We ran LDA on Mg3Cd2ZnSe6 (Cm) and found that its bulk modulus is 59 GPa.